Computed values

bare tungsten(110), reaction MoO2Cl2 → MoO2Cl* + Cl* at a full inhibitor layer of bis(dimethylamino)dimethylsilane (bound by SiMe2(NMe2)2 → SiC4H12N* + C2H6N*; 1.3 per nm²), surface cell area 1.48 nm², p = 10 Pa by transition-state theory on r2SCAN+rVV10 (remark: not checked against measurements; an upper limit; other bonds change too; with estimated vibrations) → log10 of the net turnover frequency in s⁻¹ at 250 °C, neglecting competing reactions 4.2, log10 of the net turnover frequency in s⁻¹ at 400 °C, neglecting competing reactions 4.2, log10 of the net turnover frequency in s⁻¹ at 550 °C, neglecting competing reactions 4.1
amorphous SiO2 with 4.1 OH per nm², reaction [C4H7O2]* + Mo(CO)6 → [C4H7O2]Mo(CO)5* + CO at a full inhibitor layer of butanoic acid (bound by nPrCOOH + OH* → C4H7O2* + H2O; 3.4 per nm²), less one molecule per cell,, 1.45 nm² cell, gas at 10 Pa by transition-state theory on HSE06-D3(BJ)//r2SCAN+rVV10 (remark: not checked against measurements; a higher saddle may lie on the way; an unconfirmed saddle; one patch of a glass that a learned potential made; the slab has a lower form; with estimated vibrations) → log10 of the net turnover frequency in s⁻¹ at 150 °C, neglecting competing reactions -6.9, log10 of the net turnover frequency in s⁻¹ at 250 °C, neglecting competing reactions -5.5, log10 of the net turnover frequency in s⁻¹ at 350 °C, neglecting competing reactions -4.5
amorphous Al2O3 with 7.2 OH per nm², reaction Mo(CO)6 → Mo(CO)5* + CO at a full inhibitor layer of 1,3-dimethylimidazol-2-ylidene (bound by IMe → IMe*; 0.9 per nm²), 1.11 nm² cell, gas at 10 Pa by transition-state theory on HSE06-D3(BJ)//r2SCAN+rVV10 (remark: not checked against measurements; one patch of a glass that a learned potential made; the slab has a lower form; with estimated vibrations) → log10 of the net turnover frequency in s⁻¹ at 150 °C, neglecting competing reactions -3.3, log10 of the net turnover frequency in s⁻¹ at 250 °C, neglecting competing reactions -2.7, log10 of the net turnover frequency in s⁻¹ at 350 °C, neglecting competing reactions -2.2
NH₂/NH-terminated amorphous Si₃N₄ (4.3 NH₂/nm², 4.3 NH/nm²), reaction Ru(dmbd)(CO)3 → RuC9H10O3(NH2)* (in which the surface's Si-N bond parts, with what it took from the surface in brackets; Ru(dmbd)(CO)3 = tricarbonyl(2,3-dimethylbutadiene)ruthenium) at a full inhibitor layer of butanal (bound by butanal → C4H8O*; 0.9 per nm²), surface cell area 1.16 nm², p = 10 Pa by transition-state theory on HSE06-D3(BJ)//r2SCAN+rVV10 (remark: not checked against measurements; its edge-sharing tetrahedra may be unusually reactive; one patch of a glass that a learned potential made; the product can fall back, so it assumes a further step that takes 1 s; the slab has a lower form; with estimated vibrations) → log10 of the net turnover frequency in s⁻¹ at 150 °C, neglecting competing reactions -16.4, log10 of the net turnover frequency in s⁻¹ at 250 °C, neglecting competing reactions -16.4, log10 of the net turnover frequency in s⁻¹ at 350 °C, neglecting competing reactions -16.3
clean TiN(100) surface, reaction RuCp2 → C10H9Ru* + H* (by C-H scission, with the H going to the surface's N; RuCp2 = bis(cyclopentadienyl)ruthenium), surface cell area 1.16 nm², p = 10 Pa by transition-state theory on rev-vdW-DF2//r2SCAN+rVV10 (remark: this method missed its lab check on sticking probabilities; the product can fall back, so it assumes a further step that takes 1 s; with estimated vibrations) → log10 of the net turnover frequency in s⁻¹ at 150 °C, neglecting competing reactions -13.5, log10 of the net turnover frequency in s⁻¹ at 250 °C, neglecting competing reactions -13.3, log10 of the net turnover frequency in s⁻¹ at 350 °C, neglecting competing reactions -13.1, log10 of the net turnover frequency in s⁻¹ at 450 °C, neglecting competing reactions -12.9
chlorinated monoclinic HfO2(-111), with 2.3 terminal Cl and 6.9 bridging Cl per nm², reaction Cl* + BuSH → SBu* + HCl (BuSH = butanethiol), 1.31 nm² cell, gas at 10 Pa by transition-state theory on optB88-vdW//r2SCAN+rVV10 (remark: r2SCAN+rVV10 missed its lab check on sticking probabilities; includes the strain of a crowded layer) → log10 of the net turnover frequency in s⁻¹ at 150 °C, neglecting competing reactions -15.2, log10 of the net turnover frequency in s⁻¹ at 250 °C, neglecting competing reactions -12.6, log10 of the net turnover frequency in s⁻¹ at 350 °C, neglecting competing reactions -10.9, log10 of the net turnover frequency in s⁻¹ at 450 °C, neglecting competing reactions -9.6
bare copper(100), reaction HfCl4 → HfCl3* + Cl* at a full inhibitor layer of (dimethylamino)trimethylsilane (bound by SiMe3(NMe2) → SiC5H14N* + ½ H2; 2.0 per nm²), less one molecule per cell,, surface cell area 1.01 nm², p = 10 Pa by transition-state theory on rev-vdW-DF2//r2SCAN+rVV10 (remark: not checked against measurements; the product can fall back, so it assumes a further step that takes 1 s; with estimated vibrations) → log10 of the net turnover frequency in s⁻¹ at 150 °C, neglecting competing reactions -2.9, log10 of the net turnover frequency in s⁻¹ at 250 °C, neglecting competing reactions -2.8, log10 of the net turnover frequency in s⁻¹ at 350 °C, neglecting competing reactions -4.1
bare ruthenium(0001), reaction Ru(dmbd)(CO)3 → Ru(dmbd)(CO)2* + CO* (Ru(dmbd)(CO)3 = tricarbonyl(2,3-dimethylbutadiene)ruthenium) at a full inhibitor layer of bis(dimethylamino)dimethylsilane (bound by SiMe2(NMe2)2 → SiC6H17N2* + ½ H2; 1.9 per nm²), less one molecule per cell,, surface cell area 1.57 nm², p = 10 Pa by transition-state theory on optB88-vdW//r2SCAN+rVV10 (remark: not checked against measurements; the product can fall back, so it assumes a further step that takes 1 s; with estimated vibrations) → log10 of the net turnover frequency in s⁻¹ at 150 °C, neglecting competing reactions 1.3, log10 of the net turnover frequency in s⁻¹ at 250 °C, neglecting competing reactions 1.0, log10 of the net turnover frequency in s⁻¹ at 350 °C, neglecting competing reactions 0.9